formula; space group; system; theory; electronic DOS in a window of about ±0.4 eV centered on the Fermi energy [states/eV per atom]
Ru₂W; C2/c, monoclinic; Nb_W, sublattice concentration 1/16; HSE; 0.551